rev-vdW-DF2 predicts that a parallel bilayer of CdI2-type ZnI2 in AbC BcA stacking (sites lettered from the bottom, anions in capitals) (remark: not checked against measurements) has an interlayer shear mode of rigid layers of 11.5 cm-1 and an interlayer breathing mode of rigid layers of 23.9 cm-1.
r²SCAN+rVV10 predicts that a parallel bilayer of CdI2-type ZnCl2 in AbC AbC stacking (sites lettered from the bottom, anions in capitals) (remark: rough, as the fitted sliding curve is poor) has an interlayer shear mode of rigid layers of 17.4 cm-1.
rev-vdW-DF2 gives a bilayer of BiTeBr (Br-Bi-Te from the bottom) on BiTeBr (Te-Bi-Br from the bottom) in AbC BcA stacking (sites lettered from the bottom, anions in capitals) (remark: not checked against measurements) an interlayer shear mode of rigid layers of 11.4 cm-1 and an interlayer breathing mode of rigid layers of 21.3 cm-1.